Crystal	Symmetry	System	Theory	Remark	Result
Si3H8(ads) → SiH3SiHSiH3(ads) + H(ads) on Si-terminated NbSi2(10-12), CH3O-precovered at 7.8 nm⁻²	-	1.53 nm² of surface per periodic cell	harmonic transition-state theory on optB88-vdW//rev-vdW-DF2	the same calculation in rev-vdW-DF2 missed its lab check on clean surfaces' barriers; the surface itself rearranges; the barrier may be too low, as DFT didn't follow the whole path	log10 of the reaction probability per collision from the gas (300 °C, if the layer doesn't block it) -16.7
Ge(100)-(2×1) with one OH and one H per dimer, all OH on the same side of the dimer row	-	reaction O-H* + Si2Cl6 → O-Si(SiCl3)Cl2* + HCl (first ligand exchange; SiCl3 = trichlorosilyl), cell cross-section 1.28 nm² parallel to the surface	rev-vdW-DF2//r2SCAN+rVV10	not checked against measurements	adsorption energy before reaction (negative if bound) -0.75 eV; reaction energy (from the separated reactants to the separated products) -0.60 eV; reaction energy (from the separated reactants to the adsorbed products, before desorption) -0.90 eV; desorption energy of the gaseous product 0.30 eV
hexagonal La2O3	P-3m1	vanadium (V, which isn't a vacancy) on La's site, net spin 0 μB at charge +2 and 1 μB at charge +1	HSE06 hybrid DFT	such energies were too low in their lab check	vertical emission energy if radiative (electron capture at charge +2) 1.31 eV; vertical photoionization energy (electron release from charge +1) 4.12 eV
bilayer of WSiGeN4 (N-Si-N-W-N-Ge-N from the bottom) on MoSi2N4 sliding from AbBcBbA BcCaCcB to AbBcBbA CaAbAaC stacking	-	stacking sequence read from the bottom up, capital letters denote anions, lattice-matched by strain	HSE06-D3(BJ) on r2SCAN+rVV10 geometries	not checked against measurements	change in the electrostatic potential step (vacuum above minus below) -284.3 mV; switchable 2D polarization (half the magnitude of the change in the vertical dipole per area) 1.259 pC/m
Hf adatom on a free-standing 1T-HfSe2 monolayer with a nearest-neighbour Se divacancy across the layer, one vacancy in the top and one in the bottom face	-	-	r2SCAN+rVV10	not checked against measurements; the empty opening is metastable	barrier to pass through the sheet from where it lands 1.18 eV
4H-SiC	P63mc	Cr on C's site, 4H polytype, quasi-cubic (k) C site, neutral, 2 unpaired electrons, Cr relaxed off the site, like an interstitial beside a vacancy, averaged over directions	r2SCAN + T-matrix and Boltzmann transport	this method missed its lab check; leaves out scattering by the defect's spin or reorientation	lattice thermal conductivity at 300 K (1e17 defects/cm³) 426 W/(m K); lattice thermal conductivity at 300 K (1e18 defects/cm³) 408 W/(m K); lattice thermal conductivity at 300 K (1e19 defects/cm³) 313 W/(m K); lattice thermal conductivity at 300 K (1e20 defects/cm³) 161 W/(m K)
monoclinic (P21/c) Hf0.5Zr0.5O2 with Pr on 12.5% of the cation sites and compensating vacancies on 3.12% of the O sites	-	stress-free, one quasi-random Hf14Zr14Pr4O62 cell	GGA-PBEsol	not checked against measurements	shortest edge of the pseudocubic cell 5.181 Å; middle edge of the pseudocubic cell 5.239 Å; longest edge of the pseudocubic cell 5.327 Å
reconstructed hydroxylated tetragonal SrTiO3(001), SrO-terminated, with OH bridging two Sr and lattice OH, after adsorbing 5.0 HF per nm²	-	removal of one surface atom as SrF2(g), simulation cell with a 1.21 nm² cross-section parallel to the surface	rev-vdW-DF2//r2SCAN+rVV10	not checked against measurements; a rebuilt layer, which a real surface needn't reach; an upper bound	removal energy (at the easiest site found, with any ligands taken from the surface) 4.15 eV
gas-phase dissociative ionization e⁻ + AlMe2(dmae) → AlMe(dmae) + CH3⁺ + 2 e⁻	-	dmae: 2-dimethylaminoethoxo	CCSD(T)//ωB97X-D3(BJ)	not checked against measurements	thermochemical threshold energy at 0 K 13.50 eV
PbZrO3	Pbam	Cr on Zr's site	r2SCAN with HSE06 band edges	less sure for a partly filled d or f shell; a charge may not be stable; the host's gap is unsure; this method missed its lab check	transition level above valence band (+2/+1) 0.87 eV; transition level below conduction band (+2/+1) 2.98 eV; transition level above valence band (+1/0) 1.04 eV; transition level below conduction band (+1/0) 2.81 eV; transition level above valence band (0/-1) 1.22 eV; transition level below conduction band (0/-1) 2.63 eV
hydrogen-passivated Si0.5Ge0.5(100)-2×1 surface with a single H bonded to every dimer atom	-	etch step (*Si)GeH3 + H(g) → *Si• + GeH4(g) (H• breaking the last Ge-Si back bond, from the Ge side; once the site has reacted with 2 H2), pre-reaction Ge–H 1.53/1.53/1.54 Å, Ge–Si 2.40 Å at the reacting Ge, 2.40 Å bond cleaved, 1.22 nm² in-plane cell	rev-vdW-DF2//r2SCAN+rVV10	not checked against measurements; one random arrangement of the alloy	adsorption energy before reaction (negative if bound) -0.10 eV
polar Pca2₁ phase of ZrO2 with 3.12 cat.% Be and compensating vacancies on 1.56% of O sites	-	-2% biaxially strained (001) film, disorder represented by a single Zr31BeO63 SQS, concerted polarization flip, polar and spacer layers exchanging roles	r2SCAN+rVV10	this method missed its lab check; real films switch at far lower fields	intrinsic coercive field from the path's steepest slope (forward) 7.3 MV/cm; intrinsic coercive field from the path's steepest slope (backward) 8.3 MV/cm
electron-induced heterolytic dissociation Fe(CO)4(N2) → Fe(CO)3(N2)⁻ + CO⁺ in the gas phase	-	-	ωB97M-V//ωB97X-D3(BJ)	not checked against measurements; the double hybrid and the other functionals disagree	thermochemical threshold energy at 0 K 13.79 eV
one Cl atom adsorbed on a monolayer of h-BN	-	-	HSE06//r2SCAN+rVV10	the same calculation in r2SCAN+rVV10 missed its lab check on barriers	hopping diffusion barrier in the easiest direction 0.266 eV
polar orthorhombic HfO2	Pca2_1, orthorhombic	C_O, charge +2, at a 4-fold site of O, C1 symmetry, atom: the defect's C, with 2 O and 3 Hf as neighbours	r2SCAN meta-GGA	-	on-site force constant (stiffest axis, with all other atoms held) 26.6 eV/Å²; on-site force constant (middle axis, with all other atoms held) 22.0 eV/Å²; on-site force constant (softest axis, with all other atoms held) 10.6 eV/Å²
amorphous oxide of In and Zn in the atomic ratio 1:2	-	O atom (neighbours Zn at 1.88 Å (which has 4 O), Zn at 2.04 Å (4 O), In at 2.24 Å (6 O), In at 2.30 Å (5 O); 2.37 Å from the defect) at interstitial H (charge -1; as H on metal; nearest metals Zn at 1.6 Å, In at 1.8 Å, Zn at 2.4 Å, Zn at 2.9 Å and Zn at 3.1 Å)	LAK on r2SCAN geometries	such values missed their lab check; a learned potential made the glass; usually not the lowest form at this charge	quadrupole coupling C_Q of ¹⁷O 3.37 MHz; field-gradient asymmetry η 0.51
cubic Cu	Fm-3m, cubic	(100) cleavage through a layer of substitutional Cd on Cu sites, Γ_Cd = 3.92 nm⁻² (1 per 4 primitive 2D cells), cell charge q = 0, cleaved between atomic planes spaced by 1.79 Å	r2SCAN meta-GGA	-	rigid separation energy (at a rigid opening of 2.2 Å) 2.744 J/m²; rigid separation energy (rigidly separated, far apart) 3.046 J/m²
β-Si3N4(0001) surface with 6.0 NH2/nm² and 6.0 NH/nm²	-	reaction N-SiH2(NMe2)* + NH3 → N-SiH2(NH2)* + HNMe2 (co-reactant's ligand exchange; following N-H* + SiH2(NMe2)2 → N-SiH2(NMe2)* + HNMe2; the grafted Si is bonded to one NH of the surface), calculated in a cell of 1.50 square nanometers	r2SCAN+rVV10	-	length of the new Si-N bond in the product 1.73 Å
diamond (C)	-	Au_C, charge +1, spin 1, about C3v symmetry, nucleus: C with 4 C at 1.52 to 1.55 Å, 3.89 Å from the atom with the most spin, mean of 3 alike	HSE06 hybrid DFT	-	isotropic ¹³C hyperfine coupling a 10.1 MHz; axial ¹³C hyperfine coupling b (A∥ = a + 2b) 1.50 MHz; net spin on the atom (in its Voronoi cell) 0.022 electrons; net s spin on the atom (in its PAW sphere) 0.003 electrons; net p spin on the atom (in its PAW sphere) 0.013 electrons
orthorhombic C1 Mo2	Pbcn, orthorhombic	Os diffusion by exchange with a vacancy, substituting for Mo, with an Mo vacancy partner, cell setting a < c < b	PBEsol on r2SCAN geometries	not checked against measurements	solute-vacancy binding energy (positive if they attract) 0.34 eV
Mg1 O1	-	Ti_Mg-Na_Mg complex, charge -1, spin 1, about C2v symmetry, nucleus: Na with 6 O at 2.21 to 2.23 Å, part of the defect, 2.96 Å from the atom with the most spin	PBEsol on HSE06 geometries	-	quadrupole coupling eQVzz/h of ²³Na 0.36 MHz; net spin on the atom (in its Voronoi cell) 0.005 electrons
gas-phase dissociative electron attachment e⁻ + ZrCl2(NEtMe) → ZrCl2⁻ + NEtMe	-	-	CCSD(T)//ωB97X-D3(BJ)	not checked against measurements	thermochemical threshold energy at 0 K 2.68 eV
Al1 N1	-	Ni_Al, charge 0, spin 3/2, about C3v symmetry, nucleus: Al with 4 N at 1.88 to 1.90 Å, 3.11 Å from the atom with the most spin, mean of 6 alike	r2SCAN on HSE06 geometries	the isotropic part lacks core polarization	isotropic ²⁷Al hyperfine coupling a 0.61 MHz; axial ²⁷Al hyperfine coupling b (A∥ = a + 2b) 0.59 MHz
amorphous InGaZnO4 of low density (5.53 g/cm³)	-	O atom (neighbours Ga at 1.82 Å (which has 4 O), Ga at 1.82 Å (3 O), In at 2.16 Å (6 O); 3.1 Å from the defect) at an O vacancy with one H 2.3 Å away (charge 0; as H on metal; the missing O was bonded to 1 Ga and 2 Zn; the metals nearest to the vacant site are Ga at 1.6 Å, Zn at 2.0 Å, Zn at 2.7 Å, Ga at 3.0 Å and Ga at 3.7 Å)	LAK on r2SCAN geometries	not checked against measurements; a learned potential made the glass; the structure isn't a minimum in HSE06; it may ionize in a larger cell; this form is never the stable one in HSE06	isotropic ¹⁷O hyperfine coupling -51.2 MHz; principal ¹⁷O hyperfine value (smallest in size) -43.8 MHz; principal ¹⁷O hyperfine value (middle in size) -43.9 MHz; principal ¹⁷O hyperfine value (largest in size) -66.0 MHz
γ-InSe	R3m	interstitial Pd	DD-RSH-CAM	a lower state may be missing; this method missed its lab check on levels	zero phonon line (electron capture at charge +1) 1.23 eV; relaxation energy (electron capture at charge +1) 0.14 eV; mean phonon energy (electron capture at charge +1) 24 meV; lower bound on the Huang Rhys factor (electron capture at charge +1) 5.8; classical barrier to nonradiative capture (electron capture at charge +1) 2.14 eV; emission peak if radiative (electron capture at charge +1) 1.09 eV
monoclinic ZrO2	-	H_i-Sc_Zr complex, charge 0, atom: Sc with 7 O at 2.10 to 2.21 Å and 1 H at 2.24 Å, part of the defect	r2SCAN meta-GGA	-	Bader charge of Sc (ground state) 2.10 e
bare tetragonal W2N(001), of the β-Mo2N type	-	etch step HF(g) → F (on 1 W) + H (on 1 N) (HF splitting its H-F bond, starting over W and N), simulation cell with a 1.46 nm² cross-section parallel to the surface	transition-state theory on r2SCAN+rVV10	not checked against measurements; its electronic state is in doubt; the surface is metastable, as it has a lower form	log10 of the rate constant of crossing the barrier in s⁻¹ (from the adsorbed state, 25 °C) 10.1; log10 of the rate constant of crossing the barrier in s⁻¹ (from the adsorbed state, 250 °C) 11.1; log10 of the rate constant of crossing the barrier in s⁻¹ (from the adsorbed state, 600 °C) 11.6
Y adatom on bare GaN(10-10)	-	-	GGA-PBEsol	the same calculation in r2SCAN+rVV10 missed its lab check on metal adatoms; the adatom is metastable, as it's lower once it enters or rearranges the surface	adsorption energy from the free atom (negative if bound) -5.084 eV
amorphous SiO2 with 4.1 OH per nm²	-	reaction O-H* + O-BF2* → (O)2BF* + HF (later ligand exchange; following O-H* + BF3 → O-BF2* + HF; the grafted B is bonded to one O and one OH of the surface), 1.45 nm² cell	r2SCAN+rVV10	this method missed its lab check on barriers; one patch of a glass that a learned potential made	activation barrier 0.98 eV; reverse barrier (from the adsorbed products) 0.59 eV
amorphous In-Ga-Zn oxide (In:Ga:Zn = 1:3:6)	-	Ga atom (bonded to 4 O; to 5 O without the defect; 3.27 Å from the defect) at two interstitial H from a split H2 (charge 0; as one H on metal and a hydroxyl; the metals nearest to either H are Zn at 1.7 Å, Zn at 1.8 Å, Ga at 2.3 Å, Zn at 2.5 Å and In at 2.7 Å)	LAK on r2SCAN geometries	such values missed their lab check; a learned potential made the glass	quadrupole coupling C_Q of ⁷¹Ga 30.6 MHz
O diffusion from a deeper to a shallower site at Al/Ir-terminated IrAl(110)	-	initial state: most stable site 2.15–4.3 Å deep, final state: most stable subsurface site down to 2.15 Å, moving atom: the most weakly adsorbed of 3 O per cell (5.9 nm⁻²), others remain adsorbed	rev-vdW-DF2	not checked against measurements; a whole plane shifted sideways, so it may depend on the slab's size; the saddle leads to a state with another adatom moved	overall barrier (without zero-point energy) 0.64 eV; zero-point correction to the barrier -0.01 eV
the aqueous conversion of [Sn(HSO4)(SO4)(OH)(H2O)3] (octahedral, singlet, ligand bound by 2 sulfuryl O, protonated at sulfuryl O) to [Sn(SO4)2(H2O)4] (octahedral, singlet, ligand bound by 2 sulfuryl O)	-	balanced by liquid water; ligand, in any protonation state: sulfate	LC-ωPBE-D3(BJ)/SMD//B3LYP-D4 with no outer waters	not checked against measurements	standard Gibbs energy change at 25 °C 7.5 kJ/mol